First-principles data

2H-Se2W, Cl_{Se} center, net spin moment: 0 μB for charge +1, 1 μB for charge 0; HISS + one-dimensional multiphonon theory with HSE06 coupling (remark: the carrier changes its orbital on the way; such values missed their lab check badly, and real capture can be far faster); direct nonradiative multiphonon hole capture cross section at T = 300 K, initial charge state 0: 2.1e-21 cm²